Simulation summary

fluorinated (1̄11) facet of m-ZrO₂ carrying 18.0 F per square nanometre, reaction Zr(acnac)3* + F* → Zr vacancy + ZrF(acnac)3(g) (acnac = 4-iminopent-2-en-2-olate) at a top Zr atom (originally bonded to 6 F; already out on the surface, 6.4 Å from its lattice site), surface: rebuilt, cell area: 1.33 nm² by RPBE//r2SCAN+rVV10 (remark: not checked against measurements; crowded by its periodic images; includes a rearrangement of the surface; the last uptake includes an O atom's return to its site; the surface has many rebuilt forms, and lower ones may exist; the surface is metastable, as it has a lower form) → desorption energy (E_des) of the etch product -0.31 eV
five-coordinate site of α-AlF₃(011̄2), reaction Al(N2H4)2* + 3 F* → Al vacancy + AlF3(N2H4)2(g) at a top Al atom (originally bonded to 5 F), periodic surface cell, 1.92 nm² in area by ωB97M-V//r2SCAN+rVV10 (remark: not checked against measurements; a state may be metastable) → desorption energy (E_des) of the etch product 5.93 eV
α-PdCl₂(110) surface, reaction Pd(NMe2)2* → Pd vacancy + Pd(NMe2)2(g) at a top Pd atom (originally bonded to 4 Cl), periodic surface cell, 1.55 nm² in area by rev-vdW-DF2//r2SCAN+rVV10 (remark: not checked against measurements) → desorption energy (E_des) of the etch product 5.02 eV